First-principles data

crystal	space group	system	functional	E_vac − E_VBM [eV]
(11-20)-oriented ScAlN2 surface	No. 156	10.0 Å thick film	HSE06	4.95